Computed values

## ZnO (zinc oxide), pair made of a N dopant on an O site and a Zn self-interstitial (N(O)–Zn(i)), charge +2, spin 1/2, about C1 symmetry, nucleus: Zn with 3 O at 1.88 to 2.04 Å, 1 N at 2.04 Å and 1 Zn at 2.51 Å, 2.04 Å from the atom with the most spin
r2SCAN on HSE06 geometries results
quadrupole coupling constant of ⁶⁷Zn: -26.2 MHz
∫(ρ↑ − ρ↓) dV over the atom's Voronoi cell: 0.013 electrons

## InGaZnO4 (space group P2/m), vacancy of Ga next to a vacancy of O, Ga and Zn ordered in rows, charge 0, spin 1/2, on the O site with 2 Ga and 2 Zn at a mean 1.99 Å, about C1 symmetry, nucleus: Zn with 4 O at 1.96 to 1.99 Å, 1.99 Å from the atom with the most spin
PBEsol on HSE06 geometries results
quadrupole coupling constant of ⁶⁷Zn: 8.60 MHz
∫(ρ↑ − ρ↓) dV over the atom's Voronoi cell: 0.018 electrons